First-principles data

YNi4Al8 intermetallic (I4/mmm); r2SCAN meta-GGA; position of the reflectivity dip 580 nm; reflectance R(λ_dip) 48 %
AgCu2AlSe4 (silver copper aluminum selenide) (I-42m); r2SCAN meta-GGA; position of the reflectivity dip 580 nm; reflectance R(λ_dip) 3 %
SbN2Te2 (C2/m); r2SCAN+rVV10; position of the reflectivity dip 630 nm; reflectance R(λ_dip) 26 %
Ba2Pt4ZnSb3 (P-4m2); r2SCAN meta-GGA; position of the reflectivity dip 710 nm; reflectance R(λ_dip) 50 %
MgIr2Si (magnesium iridium silicide) (P4/mmm); r2SCAN meta-GGA; position of the reflectivity dip 460 nm; reflectance R(λ_dip) 42 %
Ti3NbAl3 intermetallic (P63/m); r2SCAN meta-GGA; position of the reflectivity dip 520 nm; reflectance R(λ_dip) 53 %
Mg3Ga3Sn intermetallic (Cmmm); r2SCAN meta-GGA; position of the reflectivity dip 440 nm; reflectance R(λ_dip) 64 %
Sc3CF3 (R-3); r2SCAN+rVV10; position of the reflectivity dip 610 nm; reflectance R(λ_dip) 18 %
Rh2TiGa intermetallic (I4/mmm); r2SCAN meta-GGA; position of the reflectivity dip 690 nm; reflectance R(λ_dip) 48 %
V4GaC2S (P-6m2); r2SCAN meta-GGA; position of the reflectivity dip 660 nm; reflectance R(λ_dip) 48 %
Y8P3OSe4 (R-3m); r2SCAN meta-GGA; position of the reflectivity dip 530 nm; reflectance R(λ_dip) 13 %
La2MgSb4 (lanthanum magnesium antimonide) (P-4m2); r2SCAN+rVV10; position of the reflectivity dip 700 nm; reflectance R(λ_dip) 33 %